| formula | case | method | remark | initial-state contribution to the In 1s binding energy shift from the average over In atoms in the defect-free film [eV] | In 1s binding energy shift without final-state effects, relative to the same atom in the absence of the defect [eV] |
|---|---|---|---|---|---|
| amorphous InGaZnO4 | In atom (bonded to 6 O; 2.74 Å from the defect) at interstitial H (charge -1; as H on metal; nearest metals Zn at 1.8 Å, Ga at 1.8 Å, In at 2.1 Å, In at 2.7 Å and Zn at 3.1 Å) | r2SCAN | not checked against measurements; a learned potential made the glass; usually not the lowest form at this charge; without the cell's charged background, about 0.2 eV higher per unit of positive charge; with the core hole its sign may differ | 0.19 | 0.00 |